formula & symmetry & case & functional & calculated electronic band gap [eV] \\
\hline
YNb2B6 & P6/mmm & - & r2SCAN+SOC & 0.00 \\
V2CSn MAX phase & P63/mmc, #194 & (11-20) facet, 6.2 Å film & HISS & 0.00 \\
monoclinic ordered In0.8Al0.2As0.6Sb0.4 & Cm, #8 & - & MS1 & 0.00 \\
monoclinic PdAuAg & C2, #5 & (100) facet, 9.2 Å film & HSE06 & 0.00 \\